C (Fd-3m, cubic), Si_C-S_C, charge -1, spin 1/2, about Cs symmetry, nucleus: C with 4 C at 1.53 to 1.59 Å, 4.55 Å from the atom with the most spin by PBEsol on HSE06 geometries → ¹³C Fermi contact term a 59.4 MHz, dipolar ¹³C hyperfine coupling constant T (A∥ = a_iso + 2T) -0.23 MHz, net spin within the atom's Voronoi cell 0.017 electrons
4H-SiC, vanadium incorporated on the Si sublattice complexed with Sc incorporated on the Si sublattice, 4H polytype, charge +1, spin 1/2, on the quasi-cubic site of Si and the quasi-cubic site of Si, about C1 symmetry, nucleus: C with 4 Si at 1.88 to 1.90 Å, 2.81 Å from the atom with the most spin, the lower in isotropic coupling's size of 2 such by r2SCAN on HSE06 geometries (remark: in a test radical the isotropic part was over 25% off the all-electron value) → ¹³C Fermi contact term a 16.8 MHz, dipolar ¹³C hyperfine coupling constant T (A∥ = a_iso + 2T) 7.55 MHz